## Ti2NbAu (space group #225)
DFT (r2SCAN) results
intrinsic resistivity at 300 K: 21 uOhm cm

## B1 strontium oxide
DD-r2SCANH results
theoretical minimum vertical band gap: 6.204 eV
lab value: smallest direct gap 5.79 eV (NaCl structure, 2 K, at X)

## Fe3GaAl2 (space group P4/mmm)
hybrid DFT (HSE06) results
remark: doubtful: it relaxed to a cell whose proportions differ from the given one's by over 8%
magnetization M: 1.3 μB/atom

## TiRu7 (space group Cmm2)
DFT (r2SCAN) results
crystal density: 11.43 g/cm3
average distance from each atom to its closest neighbor: 2.634 angstrom
unit-cell edge length a: 5.449 angstrom
unit-cell parameter b: 8.614 angstrom
cell parameter along the c axis: 4.674 angstrom
mean bond length between the Ti site and its 12 nearest neighbours: 2.690 angstrom

## ordered Hf0.25Ti0.75O2 (space group #21)
hybrid DFT (HSE06) results
theoretical VBM–CBM gap: 3.8 eV

## Sr4OSe3 (space group #123)
DFT (PBEsol) results
Θ_D (elastic): 285.1 K

## In2GaAlN4 (space group P-42m), -1% biaxial strain in the (001) plane
GFN1-xTB (tight binding) results
mean atomic volume: 15 Å³ per atom

## PdInNiSn2 (space group #156), on the lattice of PdAuNiSn2
HISS results
theoretical VBM–CBM gap: 0.0 eV

## Ta2Co (space group I4/mcm), +2% biaxial strain in the (110) plane, other dimensions held
hybrid DFT (HSE06) results
remark: doubtful: the average over energy may be far from the value at the Fermi level itself, and can even change the other way
electronic density of states near the Fermi level (within about 0.2 eV): 0.692 states/eV per atom

## Ag2HgSiS2Se2 (space group #42)
TASK results
electron band mass: 0.20 m0

## Ba2Ni (space group #166)
DFT (PBEsol) results
mean atomic volume: 39 Å³ per atom

## Ta3RuN4 (space group #164), on the lattice of Mo3RuN4
hybrid DFT (HSE06) results
electronic density of states near the Fermi level (within about 0.2 eV): 0.468 states/eV per atom

## Ba4Zn (space group #87)
DFT (r2SCAN) results
lowest optical phonon frequency at Γ (imaginary shown as negative): 39.71 cm⁻¹

## Pb2ClF5 (space group #107)
SCAN0 results
theoretical VBM–CBM gap: 4.3 eV

## MgSm3Y2 (space group P4/mmm)
DFT-LDA results
magnetization M: 3.2 μB/atom

## Ba3NP (space group #194)
DFT (r2SCAN) results
electron band mass: 0.36 m0

## Zr6CN5 (space group #162)
rSCAN results
formation enthalpy: -1.8 eV/atom

## BaSrSn4As4 (space group P2/m)
r2SCAN+rVV10 results
mean bond length between the Sn site and its 3 nearest neighbours: 2.800 angstrom

## CrMo3Ru2 (space group #166), +1.2% biaxial strain in the (11-20) plane
vdW-DF2 results
mean atomic volume: 16 Å³ per atom

## ScAs3Te6 (space group #160)
r2SCAN+D3(BJ) results
lowest optical phonon frequency at Γ (imaginary shown as negative): 14.04 cm⁻¹

## Ag2ZnO2 (space group #72)
DFT (r2SCAN) results
harmonic mean of the directional hole effective masses: 0.792 m0

## barium zirconate (BaZrO3) (space group #140), +1.5% biaxial strain in the (001) plane
DFT (PBEsol) results
lowest optical phonon frequency at Γ (imaginary shown as negative): -61.79 cm⁻¹
average electronic part of the relative permittivity: 4.935
long-wavelength index of refraction (isotropic average): 2.221
extraordinary minus ordinary refractive index: 0.009
lab value: unstrained BaZrO3 (Pm-3m): electronic permittivity 4

## Pb3SnS4 (space group #166), +2.4% biaxial strain in the (0001) plane
BEEF-vdW results
remark: without LO-TO splitting
highest phonon wavenumber at q = 0 (without LO–TO splitting): 218 cm⁻¹

## CaMg2Al6C6 (space group P-31m)
DFT (PBEsol) results
longitudinal sound velocity v_l (polycrystalline): 9.486 km/s
transverse wave speed c_T in a polycrystalline solid: 5.811 km/s
Θ_D (elastic): 835.4 K